At the DFT-r2SCAN level, Sc2Rh5ZnB2 (space group P4/mbm) shows an interband ε_2 at 0.5 eV of 36, an interband ε_2 at 0.75 eV of 24, an interband ε_2 at 1 eV of 28, an interband ε_2 at 1.25 eV of 24, an interband ε_2 at 1.5 eV of 24 and an interband ε_2 at 2 eV of 19.
According to DFT-HSE06, Rb2TlCo2F7 (space group Imm2) has a largest sphere-integrated Co moment magnitude of 2.64 Bohr magnetons.
According to DFT-r2SCAN, Zr4FePt (space group I422) has a local magnetic moment on Zr of -0.05 Bohr magnetons, a local magnetic moment on Fe of 2.56 Bohr magnetons and a local magnetic moment on Pt of 0.08 Bohr magnetons.
At the r²SCAN+U level, Ba2VF6 (space group P2_1/c) shows a Curie-Weiss temperature θ_CW of -1.0 K.
At the r²SCAN+U level, MgMnF4 (space group P2_1/c) shows a Pugh's ratio B/G of 2.43, a longitudinal sound velocity of 6.47 km s⁻¹, a transverse sound velocity of 3.33 km s⁻¹, an average speed of sound of 3.73 km s⁻¹, a Debye temperature of 486 K and a minimum phonon thermal conductivity of 1.4 W/(m·K).
At the DFT-r2SCAN level, Mg2RhHg2 (space group I4/mmm) shows a ħω_p of 6.25 eV, a Fermi-surface rms average of v_F of 9.41 ×10⁵ m/s, a ρ·λ of 12.6 ×10⁻¹⁶ Ω m², a minimum plasma energy ħω_p of 5.72 eV, a max. plasma freq. of 7.19 eV and a ρλ product along the best axis of 10.0 ×10⁻¹⁶ Ω m².
According to r²SCAN+rVV10, C16H13N3S (space group P-1) has a stiffness coefficient c24 of 0.5 GPa, a stiffness coefficient c25 of -0.9 GPa, a stiffness coefficient c26 of 2.6 GPa, a stiffness coefficient c34 of -3.2 GPa, a stiffness coefficient c35 of 0.1 GPa and a stiffness coefficient c36 of 1.0 GPa.
According to DFT-r2SCAN, RhPt2Cu5 (space group I4/mmm) has a formation energy of -0.1 eV per atom.